DFT results

## adsorbed Mo monomer on Si(100)-(2×1) with one H at each end of every surface dimer
r2SCAN+rVV10 results
remark: this method missed its lab check on barriers; the search for paths was incomplete; the adatom is metastable, as it's lower once it enters or rearranges the surface; it may sink or react before it hops; a saddle lies slightly off the traced path; it lies within the top layers, so is no ordinary adatom; it has partly or wholly broken a bond of the surface; assumes that the spin changes freely along the path
hopping diffusion barrier along the second easiest direction: 1.196 eV